| Compound | Symmetry | Case | Method | Remark | Result |
|---|---|---|---|---|---|
| hexagonal ZnLaSi | P-6m2 | - | MACE-MPA-0 (machine-learned potential) | - | Voigt–Reuss–Hill shear modulus 48.76 GPa; Hill-averaged Young's modulus 117.2 GPa; c<sub>11</sub> 140.9 GPa; c<sub>12</sub> 29.48 GPa; c<sub>13</sub> 34.97 GPa; c<sub>33</sub> 110.8 GPa |
| rhombohedral Ga<sub>8</sub>PAs<sub>4</sub>Sb<sub>3</sub> | R3m | - | PET-MAD-S 1.6 (machine-learned potential) | - | Voigt–Reuss–Hill shear modulus 36.60 GPa; Hill-averaged Young's modulus 90.91 GPa; c<sub>11</sub> 111.7 GPa; c<sub>12</sub> 33.65 GPa; c<sub>13</sub> 28.20 GPa; c<sub>33</sub> 125.0 GPa |
| monoclinic Co<sub>4</sub>V<sub>3</sub>ZrGe<sub>4</sub> | Pm | - | MACE-MPA-0 (machine-learned potential) | - | Voigt–Reuss–Hill shear modulus 62.13 GPa; Hill-averaged Young's modulus 166.9 GPa; Poisson's ratio ν<sub>H</sub> in the Hill approximation 0.343; polycrystalline longitudinal elastic wave velocity v<sub>l</sub> 5.774 km/s; speed of sound (shear waves, polycrystal) 2.822 km/s; Debye temperature from elastic wave velocities 394.8 K |
| tetragonal SnCu<sub>14</sub>Mn | P4/mmm | - | SevenNet-l3i5 (machine-learned potential) | - | Voigt–Reuss–Hill shear modulus 35.13 GPa; Hill-averaged Young's modulus 97.17 GPa; c<sub>11</sub> 201.1 GPa; c<sub>12</sub> 92.14 GPa; c<sub>13</sub> 124.9 GPa; c<sub>33</sub> 159.0 GPa |
| tetragonal NiCo<sub>2</sub>Mo | I-4m2 | - | SevenNet-l3i5 (machine-learned potential) | - | Voigt–Reuss–Hill shear modulus 94.47 GPa; Hill-averaged Young's modulus 254.2 GPa; c<sub>11</sub> 332.9 GPa; c<sub>12</sub> 256.9 GPa; c<sub>13</sub> 228.4 GPa; c<sub>33</sub> 372.8 GPa |
| Pd2CoNiGe2 | P-4m2 | - | MACE-MPA-0 (machine-learned potential) | - | Voigt–Reuss–Hill shear modulus 38.68 GPa; Hill-averaged Young's modulus 107.1 GPa; c<sub>11</sub> 178.1 GPa; c<sub>12</sub> 152.8 GPa; c<sub>13</sub> 121.4 GPa; c<sub>33</sub> 250.0 GPa |
| tetragonal Cu<sub>5</sub>Ir | P4/mmm | - | PET-OMAD-S (machine-learned potential) | - | Voigt–Reuss–Hill shear modulus 68.31 GPa; Hill-averaged Young's modulus 182.0 GPa; c<sub>11</sub> 263.9 GPa; c<sub>12</sub> 147.4 GPa; c<sub>13</sub> 155.3 GPa; c<sub>33</sub> 198.4 GPa |
| HfSeS4 | P2/m | - | PET-OMAD-S+D3(BJ) (machine-learned potential) | - | Voigt–Reuss–Hill shear modulus 28.85 GPa; Hill-averaged Young's modulus 71.58 GPa; Poisson's ratio ν<sub>H</sub> in the Hill approximation 0.240 |
| Zr4N5 | C2/m | - | MACE-MPA-0 (machine-learned potential) | - | Voigt–Reuss–Hill shear modulus 105.3 GPa; Hill-averaged Young's modulus 267.6 GPa; Poisson's ratio ν<sub>H</sub> in the Hill approximation 0.271; polycrystalline longitudinal elastic wave velocity v<sub>l</sub> 7.461 km/s; speed of sound (shear waves, polycrystal) 4.182 km/s; Debye temperature from elastic wave velocities 584.4 K |
| CuNiS2 | P63/mmc | - | MACE-MPA-0 (machine-learned potential) | - | Voigt–Reuss–Hill shear modulus 28.42 GPa; Hill-averaged Young's modulus 75.66 GPa; c<sub>11</sub> 93.61 GPa; c<sub>12</sub> 35.25 GPa; c<sub>13</sub> 59.73 GPa; c<sub>33</sub> 268.1 GPa |
| PbBPO5 | P3221 | - | MACE-MPA-0 (machine-learned potential) | - | Voigt–Reuss–Hill shear modulus 40.83 GPa; Hill-averaged Young's modulus 105.9 GPa; c<sub>11</sub> 131.3 GPa; c<sub>12</sub> 58.73 GPa; c<sub>13</sub> 53.03 GPa; c<sub>33</sub> 198.4 GPa |
| tetragonal AlAuAg<sub>2</sub> | P4/mmm | - | MACE-MPA-0 (machine-learned potential) | - | Voigt–Reuss–Hill shear modulus 20.68 GPa; Hill-averaged Young's modulus 57.63 GPa; c<sub>11</sub> 125.3 GPa; c<sub>12</sub> 65.07 GPa; c<sub>13</sub> 83.91 GPa; c<sub>33</sub> 98.12 GPa |
| rhombohedral FeIn<sub>2</sub>BiO<sub>6</sub> | R3 | - | MACE-MPA-0 (machine-learned potential) | not the ground state | Voigt–Reuss–Hill shear modulus 50.25 GPa; Hill-averaged Young's modulus 135.0 GPa; c<sub>11</sub> 243.1 GPa; c<sub>12</sub> 133.3 GPa; c<sub>13</sub> 102.6 GPa; c<sub>33</sub> 168.7 GPa |
| monoclinic Pb<sub>4</sub>AsSbBr<sub>2</sub> | P2/m | - | PET-OMat-S (machine-learned potential) | - | Voigt–Reuss–Hill shear modulus 14.99 GPa; Hill-averaged Young's modulus 39.06 GPa; Poisson's ratio ν<sub>H</sub> in the Hill approximation 0.303; polycrystalline longitudinal elastic wave velocity v<sub>l</sub> 2.675 km/s; speed of sound (shear waves, polycrystal) 1.422 km/s; Debye temperature from elastic wave velocities 147.2 K |
| orthorhombic NiCo<sub>3</sub>Fe<sub>4</sub> | Pmmm | - | EAM (force field) | - | Voigt–Reuss–Hill shear modulus 61.35 GPa; Hill-averaged Young's modulus 164.5 GPa; Poisson's ratio ν<sub>H</sub> in the Hill approximation 0.341; polycrystalline longitudinal elastic wave velocity v<sub>l</sub> 5.517 km/s; speed of sound (shear waves, polycrystal) 2.711 km/s; Debye temperature from elastic wave velocities 402.6 K |
| cubic Cu<sub>3</sub>Co | Pm-3m | - | PET-OMat-S (machine-learned potential) | - | Voigt–Reuss–Hill shear modulus 52.38 GPa; Hill-averaged Young's modulus 140.8 GPa; c<sub>11</sub> 182.2 GPa; c<sub>12</sub> 133.7 GPa; c<sub>44</sub> 87.20 GPa; Poisson's ratio ν<sub>H</sub> in the Hill approximation 0.344 |
| ilmenite-type SnZnO<sub>3</sub> | R-3 | - | DFT (PBEsol) | - | Voigt–Reuss–Hill shear modulus 46.22 GPa; Hill-averaged Young's modulus 126.7 GPa; c<sub>11</sub> 294.0 GPa; c<sub>12</sub> 150.3 GPa; c<sub>13</sub> 100.2 GPa |
| tetragonal HgPb<sub>3</sub>Te<sub>4</sub> | P4/mmm | - | GFN1-xTB (tight binding) | - | Voigt–Reuss–Hill shear modulus 43.80 GPa; Hill-averaged Young's modulus 112.7 GPa; c<sub>11</sub> 149.6 GPa; c<sub>12</sub> 118.8 GPa; c<sub>13</sub> -1.29 GPa; c<sub>33</sub> 257.9 GPa |
| rhombohedral Bi<sub>2</sub>CaSiO<sub>6</sub> | R3 | - | SevenNet-l3i5 (machine-learned potential) | - | Voigt–Reuss–Hill shear modulus 27.26 GPa; Hill-averaged Young's modulus 74.60 GPa; c<sub>11</sub> 167.7 GPa; c<sub>12</sub> 114.3 GPa; c<sub>13</sub> 49.94 GPa; c<sub>33</sub> 121.5 GPa |
| tetragonal AlAg<sub>3</sub>S<sub>4</sub> | I-42m | - | MACE-MPA-0 (machine-learned potential) | - | Voigt–Reuss–Hill shear modulus 8.83 GPa; Hill-averaged Young's modulus 25.31 GPa; c<sub>11</sub> 66.80 GPa; c<sub>12</sub> 60.77 GPa; c<sub>13</sub> 59.35 GPa; c<sub>33</sub> 71.39 GPa |
| Ag2HgGeSe2Te2 | P1 | - | PET-OMAD-S (machine-learned potential) | - | Voigt–Reuss–Hill shear modulus 9.32 GPa; Hill-averaged Young's modulus 24.77 GPa; highest zone-center phonon frequency of the computed cell 270.6 cm⁻¹; energy relative to the Fmm2 ordering 36.92 meV atom⁻¹; Poisson's ratio ν<sub>H</sub> in the Hill approximation 0.328; polycrystalline longitudinal elastic wave velocity v<sub>l</sub> 2.333 km/s |
| monoclinic WMnSr<sub>2</sub>O<sub>6</sub> | P2<sub>1</sub>/c | - | CHGNet 0.3.0 (machine-learned potential) | not the ground state | Voigt–Reuss–Hill shear modulus 35.01 GPa; Hill-averaged Young's modulus 94.85 GPa; Poisson's ratio ν<sub>H</sub> in the Hill approximation 0.355; polycrystalline longitudinal elastic wave velocity v<sub>l</sub> 4.982 km/s; speed of sound (shear waves, polycrystal) 2.364 km/s; Debye temperature from elastic wave velocities 332.4 K |
| rhombohedral Sn<sub>6</sub>AgCu | R-3 | - | PET-OMat-S (machine-learned potential) | - | Voigt–Reuss–Hill shear modulus 4.08 GPa; Hill-averaged Young's modulus 11.86 GPa; c<sub>11</sub> 56.24 GPa; c<sub>12</sub> 51.38 GPa; c<sub>13</sub> 35.34 GPa; c<sub>33</sub> 42.34 GPa |
| hexagonal RuTiSc | P-62m | - | PET-OMat-S (machine-learned potential) | - | Voigt–Reuss–Hill shear modulus 30.08 GPa; Hill-averaged Young's modulus 83.30 GPa; c<sub>11</sub> 164.7 GPa; c<sub>12</sub> 98.99 GPa; c<sub>13</sub> 107.5 GPa; c<sub>33</sub> 130.9 GPa |
| hexagonal Ag<sub>2</sub>YMg | P6<sub>3</sub>/mmc | - | MACE-MPA-0 (machine-learned potential) | - | Voigt–Reuss–Hill shear modulus 28.89 GPa; Hill-averaged Young's modulus 75.34 GPa; c<sub>11</sub> 98.09 GPa; c<sub>12</sub> 45.13 GPa; c<sub>13</sub> 42.73 GPa; c<sub>33</sub> 121.0 GPa |
| NiAuCu2In8 | I4/mmm | - | HSE06 hybrid DFT | - | Voigt–Reuss–Hill shear modulus 33.62 GPa; Hill-averaged Young's modulus 87.08 GPa; c<sub>11</sub> 104.1 GPa; c<sub>12</sub> 54.00 GPa; c<sub>13</sub> 50.91 GPa; c<sub>33</sub> 117.2 GPa |
| rhombohedral CIN | R3m | - | rVV10 | - | Voigt–Reuss–Hill shear modulus 8.22 GPa; Hill-averaged Young's modulus 20.84 GPa; c<sub>11</sub> 15.30 GPa; c<sub>12</sub> 5.67 GPa; c<sub>13</sub> 2.67 GPa |
| trigonal In<sub>2</sub>AgNi<sub>2</sub> | P3m1 | - | MACE-MPA-0 (machine-learned potential) | - | Voigt–Reuss–Hill shear modulus 34.50 GPa; Hill-averaged Young's modulus 91.45 GPa; c<sub>11</sub> 131.8 GPa; c<sub>12</sub> 78.93 GPa; c<sub>13</sub> 48.85 GPa; c<sub>33</sub> 168.0 GPa |
| Sr2IrO4 | P4/mmm | - | SevenNet-0 (machine-learned potential) | - | Voigt–Reuss–Hill shear modulus 23.87 GPa; Hill-averaged Young's modulus 62.79 GPa; highest zone-center phonon frequency of the computed cell 677.8 cm⁻¹; Poisson's ratio ν<sub>H</sub> in the Hill approximation 0.315; polycrystalline longitudinal elastic wave velocity v<sub>l</sub> 3.838 km/s; speed of sound (shear waves, polycrystal) 1.993 km/s |
| hexagonal SbSeCl | P6<sub>3</sub>mc | - | MACE-MPA-0+D3(BJ) (machine-learned potential) | - | Voigt–Reuss–Hill shear modulus 8.75 GPa; Hill-averaged Young's modulus 22.83 GPa; c<sub>11</sub> 45.21 GPa; c<sub>12</sub> 23.68 GPa; c<sub>13</sub> 8.15 GPa; c<sub>33</sub> 22.40 GPa |
| triclinic HgZn<sub>2</sub>Te<sub>3</sub> | P1 | - | PET-OMat-S (machine-learned potential) | - | Voigt–Reuss–Hill shear modulus 17.72 GPa; Hill-averaged Young's modulus 45.90 GPa; Poisson's ratio ν<sub>H</sub> in the Hill approximation 0.295; polycrystalline longitudinal elastic wave velocity v<sub>l</sub> 2.973 km/s; speed of sound (shear waves, polycrystal) 1.603 km/s; Debye temperature from elastic wave velocities 174.1 K |
| trigonal Zn<sub>3</sub>Hg<sub>3</sub>SSe<sub>5</sub> | P3m1 | constrained to the Hg<sub>3</sub>Cd<sub>3</sub>SSe<sub>5</sub> lattice | DFT (PBEsol) | - | Voigt–Reuss–Hill shear modulus 19.36 GPa; Hill-averaged Young's modulus 48.48 GPa; c<sub>11</sub> 56.92 GPa; c<sub>12</sub> 21.16 GPa; c<sub>13</sub> 16.07 GPa; c<sub>33</sub> 74.16 GPa |